Relaxed structures from a DFT study of interstitial O near the interface of amorphous Al2O3 on amorphous In3GaZn2O8

They can include metastable forms and reference structures, such as a clean host or a free molecule. Learned potentials proposed many of the starting structures, and made any amorphous part.

A periodic cell (Al52Ga10In30O159Zn20), relaxed in r2SCAN:
271
Lattice="11 0 0 0 11 0 0 0 26.1985" pbc="T T T"
O 7.533 9.482 0.223
O 0.334 10.071 0.188
In 8.237 3.537 0.373
In 2.54 3.719 0.642
O 5.533 7.161 0.629
Zn 3.616 0.33 0.768
Zn 6.986 0.261 0.816
O 9.23 5.183 1.004
Ga 5.709 5.261 1.04
In 9.393 9.113 1.041
O 5.959 3.191 1.148
In 3.451 7.439 1.089
O 1.302 7.733 1.151
O 3.833 5.201 1.418
In 0.089 6.022 1.41
Zn 0.028 2.395 1.626
O 9.156 2.245 1.688
O 3.26 9.666 1.72
O 3.276 2.023 1.918
Zn 1.324 9.726 1.939
O 1.024 3.944 2.278
O 5.844 0.13 2.398
O 9.417 7.496 2.367
O 8.82 10.548 2.499
O 0.844 0.764 2.565
O 6.521 5.608 2.733
Zn 8.453 5.725 2.704
In 5.308 2.13 2.793
O 3.902 7.24 3.153
Zn 4.053 5.159 3.422
Ga 10.273 0.068 3.498
Ga 2.317 1.518 3.471
Zn 8.825 2.74 3.499
O 0.528 6.479 3.597
O 0.199 9.417 3.589
In 4.236 9.432 3.555
O 7.131 1.973 3.946
O 9.406 4.499 4.019
Ga 10.16 7.719 4.07
In 7.223 10.698 4.097
O 4.669 3.514 4.231
O 6.115 8.927 4.181
O 3.563 0.367 4.256
In 0.602 4.396 4.324
Zn 2.274 7.083 4.274
In 6.362 6.875 4.489
O 10.038 1.53 4.552
O 2.585 5.244 4.824
O 1.746 2.532 4.904
O 8.488 7.104 4.943
O 2.849 8.725 5.163
Zn 1.088 9.482 5.346
O 8.887 10.15 5.405
In 6.297 2.864 5.653
O 6.814 4.982 5.672
O 10.787 8.064 5.863
Zn 4.339 0.459 6.018
O 6.384 0.478 6.003
O 4.938 6.871 6.035
In 8.911 4.984 6.067
In 3.136 3.829 6.173
O 0.06 4.792 6.331
In 9.138 1.009 6.369
Zn 1.149 1.55 6.542
O 4.513 2.309 6.627
In 8.816 8.387 6.728
O 8.12 2.935 6.753
O 1.107 10.62 6.849
In 3.791 8.223 7.026
Zn 0.308 6.538 7.066
Zn 5.725 5.557 7.187
O 10.556 1.898 7.548
O 9.309 6.434 7.641
O 4.286 10.248 7.568
O 2.123 2.788 7.744
O 7.072 8.729 7.749
O 1.692 7.736 7.842
O 4.155 4.646 8.021
In 6.401 10.741 8.04
Ga 0.874 9.436 8.205
O 8.405 0.374 8.275
In 4.069 2.504 8.711
In 8.043 2.462 8.829
O 10.132 9.127 8.843
O 6.597 5.711 8.873
O 6.07 1.787 9
In 0.4 3.072 9.013
O 4.252 7.867 9.085
Zn 8.562 5.562 9.258
In 6.486 7.826 9.544
O 9.435 3.847 9.551
Zn 2.176 7.484 9.799
O 1.76 9.647 9.819
In 3.9 10.01 9.781
O 3.286 1.01 9.913
In 4.648 5.36 9.984
O 6.021 9.902 10.112
In 9.398 10.891 10.064
O 10.853 1.363 10.374
O 1.734 3.787 10.429
O 8.438 7.179 10.434
Ga 10.09 7.98 10.389
Zn 1.546 0.491 10.633
O 0.452 6.828 10.587
O 4.567 3.366 10.688
O 8.091 1.406 10.807
O 3.091 6.369 11.091
Zn 6.192 2.242 11.158
O 5.874 6.538 11.238
Ga 2.964 2.869 11.571
O 9.895 9.453 11.561
In 9.464 2.611 11.806
O 7.608 3.765 11.805
In 1.325 5.344 11.906
O 3.723 9.512 11.93
Zn 7.627 6.763 12.229
Zn 5.719 10.323 12.156
O 2.136 1.366 12.291
In 4.455 7.506 12.35
O 10.671 4.054 12.52
O 5.52 1.149 12.589
O 7.687 4.834 12.826
O 6.247 8.602 12.81
O 2.85 4.155 12.872
O 10.135 1.281 13.363
Ga 9.951 8.984 13.361
O 8.679 7.638 13.614
Ga 0.947 1.454 13.661
In 2.537 9.496 13.661
O 0.657 8.428 13.787
O 0.83 5.7 14.034
O 3.372 7.557 14.036
Al 10.928 4.229 14.242
Ga 6.005 1.666 14.284
O 5.565 3.579 14.304
Al 7.263 4.094 14.402
Zn 3.812 4.319 14.441
O 7.766 2.385 14.498
O 1.45 10.98 14.603
In 7.138 8.744 14.658
O 0.969 2.907 14.773
O 6.473 10.725 14.799
O 9.424 9.944 14.885
Al 0.754 7.121 14.988
In 9.21 1.08 15.294
O 9.559 4.441 15.341
O 7.252 5.579 15.444
O 3.135 9.405 15.759
O 4.063 5.781 15.89
O 10.212 7.274 15.909
Al 3.659 7.652 15.868
Al 8.944 6.004 16.019
O 5.649 7.709 15.956
O 5.304 1.565 16.095
O 1.94 6.911 16.242
O 3.039 3.544 16.301
Al 1.895 10.54 16.309
Al 9.786 8.978 16.373
Al 6.24 0.125 16.502
Al 5.747 5.891 16.453
Al 1.263 2.666 16.56
O 10.445 2.083 16.747
Al 2.406 5.223 16.712
O 8.088 8.479 16.662
O 7.954 0.387 16.923
O 2.105 1.166 16.903
O 0.328 9.749 16.944
Al 4.565 2.893 17.003
O 0.705 4.366 17.05
Al 9.799 3.69 17.272
O 5.713 4.229 17.296
Al 6.548 8.282 17.532
O 5.527 9.84 17.45
O 8.892 5.268 17.647
O 8.054 2.954 17.778
O 3.867 7.762 17.884
O 6.604 6.454 18.006
Al 7.268 4.504 18.14
O 2.61 10.287 18.239
Al 7.956 1.331 18.403
Al 4.091 9.415 18.361
O 4.184 2.101 18.512
O 2.575 5.335 18.467
Al 2.548 1.173 18.741
Al 0.845 9.671 18.687
O 1.447 2.624 18.796
Al 2.699 6.996 18.965
O 6.464 0.688 19.146
O 10.216 3.562 19.129
Al 1.101 4.424 19.066
O 1.331 8.056 19.182
O 6.832 8.588 19.285
O 10.145 9.156 19.266
O 9.33 0.977 19.441
O 0.059 5.825 19.446
O 0.792 0.267 19.549
Al 10.889 1.927 19.517
Al 7.211 6.858 19.733
O 7.482 4.791 19.896
Al 9.44 5.093 19.898
Al 10.655 7.498 19.915
Al 5.061 1.611 19.992
O 8.923 6.865 20.054
O 4.523 9.411 20.152
Al 6.369 10.053 20.293
Al 9.469 10.414 20.272
O 3.33 0.933 20.438
O 3.418 6.837 20.565
O 1.822 4.363 20.903
O 5.919 6.451 20.901
O 5.903 2.89 20.983
O 7.958 10.271 21.076
O 0.432 1.956 21.266
Al 6.126 4.689 21.324
Al 4.811 7.823 21.31
O 5.564 0.421 21.381
Al 0.947 0.245 21.458
O 2.06 9.866 21.547
Al 3.776 10.526 21.492
O 9.829 4.675 21.597
Al 2.927 5.543 21.647
O 0.129 7.486 21.631
O 10.408 10.448 21.739
O 6.144 8.846 21.991
Al 1.359 3.144 22.086
O 4.345 4.621 22.212
Al 6.494 1.731 22.309
Al 1.681 8.197 22.389
Al 0.086 5.793 22.501
O 3.602 8.314 22.595
O 8.158 2.32 22.684
Al 7.539 9.62 22.66
O 7.167 4.884 22.834
O 1.861 6.343 22.806
O 2.745 2.454 23.009
Al 8.816 4.136 22.956
O 0.612 4.081 23.333
O 3.969 10.95 23.297
O 1.004 0.462 23.436
Al 10.429 10.024 23.428
Al 4.123 3.441 23.517
O 8.955 8.925 23.468
O 7.011 0.115 23.577
O 5.567 2.426 23.69
O 9.775 5.905 23.741
Al 2.64 0.899 23.884
O 0.727 8.843 23.86
O 4.962 6.442 24.1
Al 6.515 5.773 24.236
Al 4.1 7.912 24.217
Al 8.521 1.522 24.252
Al 9.201 7.394 24.402
Al 5.393 10.804 24.355
O 9.812 0.341 24.566
O 9.323 3.379 24.594
O 7.511 7.128 24.844
O 5.333 9.104 24.831
Al 0.05 3.857 24.963
O 3.977 3.398 25.301
O 2.77 8.036 25.346
Al 0.518 0.617 25.35
O 2.336 0.634 25.561
O 7.438 1.798 25.647
Al 5.653 2.584 25.591
O 6.558 4.615 25.577
Al 0.982 8.412 25.614
O 5.166 0.773 25.826
O 10.231 7.769 25.777
Al 6.499 8.215 25.833
O 0.442 2.34 25.863
O 0.999 4.957 25.971

A periodic cell (Al52Ga10In30O159Zn20, charge +1, net moment 1 μB), relaxed in r2SCAN:
271
Lattice="11 0 0 0 11 0 0 0 26.1985" pbc="T T T"
O 7.53 9.481 0.228
O 0.332 10.072 0.196
In 8.239 3.527 0.383
In 2.539 3.721 0.641
O 5.535 7.155 0.636
Zn 3.616 0.328 0.773
Zn 6.972 0.255 0.817
O 9.229 5.176 1.012
Ga 5.709 5.255 1.045
In 9.391 9.118 1.044
In 3.454 7.436 1.091
O 5.961 3.188 1.156
O 1.308 7.734 1.161
O 3.833 5.199 1.422
In 0.082 6.032 1.406
Zn 0.029 2.413 1.622
O 9.162 2.237 1.699
O 3.259 9.663 1.719
O 3.275 2.026 1.919
Zn 1.325 9.721 1.942
O 1.03 3.948 2.285
O 5.832 0.121 2.404
O 9.402 7.5 2.37
O 8.81 10.549 2.505
O 0.842 0.771 2.554
O 6.516 5.599 2.741
Zn 8.446 5.726 2.703
In 5.3 2.126 2.792
O 3.905 7.239 3.159
Zn 4.04 5.158 3.419
Ga 10.277 0.087 3.469
Ga 2.309 1.526 3.465
Zn 8.821 2.737 3.506
In 4.235 9.437 3.549
O 0.516 6.485 3.597
O 0.186 9.426 3.588
O 7.125 1.969 3.944
O 9.4 4.495 4.022
Ga 10.15 7.725 4.067
In 7.218 10.689 4.088
O 4.649 3.509 4.236
O 6.103 8.925 4.201
O 3.545 0.367 4.251
In 0.589 4.406 4.321
Zn 2.264 7.091 4.259
In 6.344 6.87 4.484
O 10.038 1.518 4.564
O 2.571 5.253 4.824
O 1.728 2.534 4.902
O 8.478 7.09 4.946
O 2.835 8.732 5.156
Zn 1.075 9.492 5.341
O 8.853 10.133 5.428
In 6.281 2.858 5.642
O 6.802 4.972 5.675
O 10.779 8.064 5.863
Zn 4.314 0.453 6.007
O 6.363 0.479 5.988
O 4.928 6.859 6.041
In 3.125 3.818 6.144
In 8.897 4.991 6.058
O 0.046 4.782 6.339
In 9.119 0.99 6.363
Zn 1.092 1.562 6.522
O 4.492 2.301 6.624
O 8.104 2.922 6.742
In 8.807 8.37 6.721
O 1.081 10.632 6.847
In 3.773 8.218 7.007
Zn 0.3 6.534 7.054
Zn 5.709 5.54 7.183
O 10.512 1.895 7.576
O 4.27 10.241 7.562
O 2.089 2.786 7.732
O 9.3 6.427 7.652
O 7.052 8.709 7.73
O 1.683 7.738 7.837
O 4.139 4.631 8.026
In 6.385 10.708 7.991
Ga 0.871 9.44 8.199
O 8.377 0.362 8.282
In 4.019 2.504 8.685
In 8.054 2.458 8.798
O 10.133 9.126 8.845
O 6.055 1.753 8.942
O 6.59 5.692 8.873
In 0.39 3.085 9.008
O 4.241 7.871 9.077
Zn 8.555 5.57 9.274
In 6.457 7.817 9.51
O 9.417 3.838 9.584
Zn 2.173 7.459 9.774
O 1.76 9.654 9.814
In 3.902 9.987 9.773
O 3.327 1.001 9.935
In 4.667 5.32 9.984
In 9.379 10.869 10.043
O 6.023 9.912 10.128
O 10.847 1.337 10.369
O 1.748 3.754 10.438
O 8.423 7.214 10.423
Ga 10.095 7.979 10.388
Zn 1.562 0.49 10.63
O 0.45 6.817 10.583
O 4.602 3.322 10.681
O 8.068 1.449 10.813
Zn 6.033 1.849 10.924
O 3.088 6.336 11.064
O 5.859 6.545 11.229
Ga 3 2.863 11.586
O 9.881 9.459 11.558
In 9.537 2.502 11.795
O 7.776 4.157 11.752
In 1.339 5.323 11.889
O 3.733 9.496 11.941
Zn 7.565 7.032 12.213
Zn 5.676 10.272 12.239
O 2.151 1.364 12.289
In 4.417 7.469 12.344
O 10.646 4.031 12.464
O 5.498 1.131 12.586
O 7.684 4.96 12.8
O 2.899 4.154 12.889
O 6.238 8.55 12.854
O 10.173 1.191 13.343
Ga 9.974 9.032 13.369
O 8.7 7.691 13.632
Ga 0.974 1.442 13.668
In 2.551 9.501 13.677
O 0.672 8.444 13.772
O 0.796 5.699 13.988
O 3.364 7.549 14.042
Ga 6.051 1.748 14.233
Al 10.882 4.237 14.185
O 5.734 3.67 14.271
O 7.848 2.37 14.382
Zn 3.941 4.364 14.414
Al 7.495 4.13 14.5
O 1.477 10.988 14.623
O 0.91 2.918 14.746
In 7.152 8.752 14.704
O 6.476 10.731 14.759
O 9.447 9.949 14.918
Al 0.766 7.12 14.954
O 9.37 4.516 15.06
In 9.221 1.058 15.291
O 7.236 5.667 15.436
O 3.146 9.406 15.764
O 4.077 5.784 15.891
O 10.236 7.272 15.896
Al 3.664 7.654 15.879
O 5.314 1.611 16.03
Al 8.937 6.043 15.982
O 5.647 7.733 15.981
O 1.941 6.898 16.215
O 3.029 3.549 16.277
Al 1.91 10.543 16.333
Al 9.816 8.966 16.393
Al 6.214 0.146 16.456
Al 1.24 2.68 16.527
Al 5.756 5.91 16.461
O 10.413 2.109 16.725
Al 2.392 5.218 16.696
O 8.113 8.468 16.683
O 7.922 0.413 16.901
O 2.074 1.184 16.911
Al 4.56 2.907 16.992
O 0.652 4.362 17.017
O 0.344 9.748 16.961
O 5.728 4.233 17.282
Al 9.799 3.645 17.413
O 5.532 9.864 17.441
Al 6.559 8.297 17.546
O 8.902 5.225 17.561
O 8.052 2.945 17.824
O 3.865 7.768 17.884
O 6.624 6.454 18.016
Al 7.274 4.515 18.145
O 2.617 10.298 18.231
Al 7.946 1.308 18.415
Al 4.101 9.424 18.364
O 4.192 2.095 18.492
O 2.556 5.335 18.451
Al 2.544 1.186 18.746
Al 0.856 9.671 18.706
O 1.434 2.636 18.818
Al 2.709 6.992 18.97
Al 1.12 4.425 19.116
O 6.463 0.678 19.165
O 10.207 3.55 19.199
O 1.339 8.049 19.186
O 6.834 8.594 19.293
O 10.156 9.15 19.275
O 9.341 0.957 19.432
O 0.049 5.81 19.459
O 0.808 0.268 19.57
Al 10.898 1.911 19.565
Al 7.218 6.864 19.745
O 7.507 4.799 19.899
Al 10.668 7.493 19.928
Al 5.065 1.612 19.991
Al 9.44 5.095 19.974
O 8.931 6.868 20.065
O 4.524 9.413 20.155
Al 6.369 10.054 20.314
Al 9.472 10.401 20.284
O 3.342 0.941 20.431
O 3.428 6.823 20.565
O 1.833 4.362 20.919
O 5.926 6.449 20.906
O 5.91 2.895 20.978
O 7.962 10.271 21.089
O 0.437 1.952 21.297
Al 6.125 4.691 21.339
Al 4.814 7.822 21.315
O 5.563 0.426 21.394
Al 0.95 0.239 21.491
Al 3.782 10.535 21.496
O 9.839 4.672 21.645
O 0.142 7.475 21.642
O 2.069 9.866 21.553
Al 2.937 5.546 21.667
O 10.411 10.438 21.751
O 6.147 8.849 21.989
Al 1.37 3.142 22.109
O 4.353 4.618 22.22
Al 6.493 1.735 22.311
Al 1.689 8.198 22.403
Al 0.101 5.794 22.545
O 3.607 8.306 22.598
O 8.158 2.314 22.693
Al 7.542 9.614 22.672
O 7.172 4.882 22.842
O 1.875 6.345 22.826
O 2.757 2.447 23.015
Al 8.809 4.117 22.982
O 3.972 10.945 23.304
O 1.011 0.457 23.445
O 0.634 4.086 23.353
Al 10.425 10.013 23.442
Al 4.129 3.44 23.527
O 8.956 8.915 23.479
O 7.018 0.11 23.59
O 5.573 2.426 23.695
O 9.795 5.903 23.781
Al 2.647 0.895 23.898
O 0.728 8.839 23.869
O 4.964 6.437 24.105
Al 6.517 5.769 24.248
Al 4.103 7.907 24.223
Al 8.51 1.499 24.258
Al 9.203 7.389 24.424
Al 5.395 10.8 24.362
O 9.814 0.335 24.572
O 9.325 3.372 24.606
O 5.337 9.098 24.833
O 7.513 7.121 24.857
Al 0.047 3.864 24.974
O 3.98 3.396 25.308
Al 0.519 0.618 25.359
O 2.773 8.036 25.351
O 2.336 0.632 25.571
Al 5.657 2.584 25.598
O 6.559 4.606 25.583
Al 0.987 8.413 25.624
O 7.437 1.792 25.657
O 5.166 0.771 25.831
O 10.235 7.769 25.795
Al 6.499 8.211 25.841
O 0.448 2.344 25.867
O 0.998 4.962 25.981

A periodic cell (Al52Ga10In30O159Zn20, charge +1, net moment 1 μB), relaxed in HSE06:
271
Lattice="11 0 0 0 11 0 0 0 26.1985" pbc="T T T"
O 7.525 9.472 0.225
O 0.327 10.062 0.19
In 8.245 3.53 0.375
O 5.522 7.169 0.616
In 2.562 3.723 0.651
Zn 6.961 0.244 0.803
Zn 3.619 0.328 0.77
O 9.246 5.16 1.022
Ga 5.716 5.276 1.035
In 9.377 9.102 1.034
O 5.976 3.194 1.141
In 3.453 7.445 1.082
O 1.306 7.711 1.137
O 3.846 5.2 1.416
In 0.092 6.013 1.398
Zn 0.039 2.409 1.607
O 9.168 2.256 1.695
O 3.256 9.659 1.727
O 3.284 2.025 1.926
Zn 1.32 9.715 1.93
O 1.044 3.941 2.288
O 5.84 0.148 2.401
O 9.421 7.497 2.354
O 8.816 10.53 2.502
O 0.845 0.774 2.556
O 6.519 5.629 2.728
Zn 8.456 5.724 2.706
In 5.326 2.141 2.773
O 3.887 7.235 3.142
Ga 10.281 0.081 3.45
Zn 4.035 5.136 3.413
Ga 2.316 1.52 3.468
Zn 8.829 2.715 3.509
O 0.516 6.472 3.586
O 0.191 9.426 3.586
In 4.204 9.417 3.563
O 7.125 1.965 3.954
O 9.401 4.481 4.023
Ga 10.158 7.723 4.047
In 7.205 10.692 4.082
O 4.664 3.489 4.22
O 6.085 8.932 4.165
O 3.507 0.329 4.267
In 0.59 4.403 4.315
Zn 2.266 7.064 4.256
In 6.344 6.883 4.47
O 10.033 1.486 4.569
O 2.579 5.229 4.829
O 1.729 2.53 4.903
O 8.464 7.094 4.909
O 2.824 8.699 5.167
Zn 1.071 9.478 5.349
O 8.811 10.138 5.44
In 6.277 2.856 5.637
O 6.801 4.964 5.674
O 10.749 8.067 5.846
Zn 4.319 0.458 6.005
O 6.352 0.479 5.99
In 8.891 4.972 6.044
O 4.957 6.893 6.038
In 3.106 3.804 6.159
O 0.033 4.796 6.313
In 9.112 0.986 6.366
Zn 1.089 1.557 6.532
O 4.49 2.312 6.624
O 8.094 2.909 6.739
In 8.77 8.356 6.674
O 1.078 10.622 6.852
Zn 0.268 6.547 7.044
In 3.77 8.214 7.007
Zn 5.705 5.547 7.174
O 10.506 1.889 7.576
O 9.268 6.428 7.614
O 4.286 10.224 7.552
O 2.083 2.791 7.745
O 7.074 8.727 7.749
O 1.666 7.74 7.835
O 4.139 4.628 8.021
In 6.388 10.712 7.986
Ga 0.868 9.442 8.208
O 8.37 0.373 8.29
In 4.024 2.505 8.685
In 8.057 2.457 8.796
O 6.57 5.715 8.873
O 10.144 9.148 8.877
O 6.062 1.767 8.955
In 0.373 3.079 9.009
O 4.236 7.87 9.061
Zn 8.543 5.591 9.257
O 9.407 3.851 9.536
In 6.447 7.822 9.502
Zn 2.149 7.471 9.777
O 1.772 9.656 9.811
In 3.901 9.976 9.755
O 3.342 0.981 9.898
In 4.655 5.336 9.97
In 9.39 10.882 10.035
O 6.003 9.902 10.121
O 10.859 1.333 10.369
O 1.704 3.784 10.44
O 8.413 7.227 10.424
Ga 10.078 8.006 10.411
Zn 1.593 0.505 10.633
O 0.431 6.846 10.611
O 4.567 3.339 10.671
O 8.097 1.465 10.811
Zn 6.023 1.859 10.931
O 3.075 6.34 11.05
O 5.836 6.563 11.218
Ga 2.967 2.932 11.59
O 9.862 9.482 11.575
In 9.565 2.468 11.815
O 7.786 4.176 11.788
In 1.308 5.348 11.89
O 3.71 9.49 11.948
Zn 7.546 7.056 12.214
Zn 5.656 10.258 12.223
O 2.152 1.419 12.28
In 4.395 7.47 12.332
O 10.639 4.014 12.471
O 5.542 1.117 12.595
O 7.681 4.963 12.816
O 2.887 4.208 12.894
O 6.204 8.541 12.878
O 10.203 1.204 13.377
Ga 9.966 9.05 13.385
O 8.674 7.735 13.637
Ga 1.006 1.455 13.686
In 2.554 9.472 13.699
O 0.663 8.454 13.797
O 0.749 5.717 13.968
O 3.375 7.539 14.046
Al 10.878 4.233 14.188
Ga 6.064 1.73 14.252
O 5.734 3.649 14.286
O 7.853 2.365 14.402
Zn 3.945 4.352 14.423
Al 7.488 4.12 14.513
O 1.536 0 14.619
In 7.125 8.753 14.716
O 0.926 2.934 14.761
O 6.483 10.73 14.791
O 9.469 9.974 14.933
Al 0.749 7.116 14.961
O 9.371 4.51 15.069
In 9.226 1.067 15.309
O 7.239 5.651 15.457
O 3.138 9.383 15.779
O 4.082 5.776 15.908
O 10.219 7.271 15.901
Al 3.659 7.635 15.886
O 5.324 1.606 16.049
Al 8.939 6.026 15.992
O 5.649 7.722 15.995
O 1.936 6.871 16.204
O 3.038 3.543 16.291
Al 1.916 10.537 16.34
Al 9.811 8.971 16.391
Al 6.228 0.147 16.485
Al 1.243 2.681 16.546
Al 5.759 5.904 16.478
O 10.417 2.117 16.727
Al 2.401 5.208 16.712
O 8.106 8.493 16.682
O 7.933 0.427 16.916
O 2.067 1.179 16.921
Al 4.569 2.903 17.006
O 0.662 4.358 17.038
O 0.348 9.741 16.962
O 5.735 4.23 17.3
Al 9.807 3.642 17.43
O 5.535 9.857 17.45
O 8.914 5.221 17.573
Al 6.563 8.292 17.552
O 8.064 2.95 17.844
O 3.858 7.759 17.889
O 6.637 6.449 18.021
Al 7.282 4.518 18.153
O 2.619 10.295 18.233
Al 7.953 1.315 18.428
Al 4.099 9.415 18.36
O 4.193 2.091 18.502
O 2.556 5.334 18.464
Al 0.859 9.668 18.706
Al 2.548 1.182 18.751
O 1.438 2.631 18.823
Al 2.707 6.989 18.98
Al 1.117 4.422 19.119
O 6.466 0.681 19.162
O 10.22 3.55 19.21
O 1.34 8.047 19.191
O 6.828 8.581 19.298
O 10.163 9.149 19.278
O 9.352 0.96 19.436
O 0.052 5.81 19.465
O 0.812 0.263 19.573
Al 10.908 1.909 19.572
Al 7.221 6.856 19.751
O 7.511 4.804 19.905
Al 10.671 7.492 19.93
Al 5.068 1.607 19.995
Al 9.445 5.099 19.975
O 8.936 6.867 20.062
O 4.524 9.41 20.151
Al 6.367 10.048 20.311
Al 9.482 10.403 20.281
O 3.347 0.933 20.431
O 3.434 6.819 20.569
O 1.836 4.364 20.924
O 5.931 6.445 20.914
O 5.911 2.894 20.984
O 7.967 10.268 21.074
O 0.452 1.947 21.3
Al 6.128 4.688 21.348
Al 4.819 7.821 21.312
O 5.57 0.426 21.389
Al 0.956 0.234 21.491
Al 3.784 10.528 21.491
O 9.842 4.673 21.643
O 0.145 7.473 21.642
O 2.072 9.863 21.556
Al 2.94 5.546 21.672
O 10.414 10.441 21.748
O 6.148 8.858 21.976
Al 1.373 3.144 22.11
O 4.352 4.615 22.232
Al 6.5 1.736 22.314
Al 1.689 8.196 22.4
Al 0.102 5.794 22.537
O 3.608 8.308 22.591
O 8.159 2.328 22.698
Al 7.542 9.625 22.658
O 7.173 4.885 22.849
O 1.873 6.347 22.822
O 2.752 2.451 23.026
Al 8.818 4.139 22.991
O 3.973 10.952 23.293
O 1.014 0.452 23.441
O 0.631 4.088 23.35
Al 10.423 10.01 23.435
Al 4.132 3.432 23.531
O 8.951 8.921 23.464
O 7.019 0.117 23.574
O 5.572 2.418 23.696
O 9.782 5.907 23.762
Al 2.647 0.891 23.892
O 0.725 8.838 23.862
O 4.972 6.455 24.099
Al 6.517 5.778 24.246
Al 4.102 7.919 24.217
Al 8.524 1.517 24.254
Al 5.399 10.813 24.343
Al 9.201 7.397 24.405
O 9.816 0.336 24.558
O 9.335 3.376 24.607
O 7.513 7.132 24.843
O 5.337 9.113 24.817
Al 0.064 3.837 24.972
Al 0.524 0.6 25.345
O 3.99 3.39 25.311
O 2.774 8.042 25.346
O 2.339 0.615 25.562
O 7.444 1.8 25.646
Al 5.664 2.578 25.594
O 6.571 4.631 25.59
Al 0.981 8.411 25.615
O 5.174 0.767 25.823
O 10.226 7.778 25.776
Al 6.491 8.215 25.82
O 0.447 2.318 25.855
O 1.008 4.924 25.989
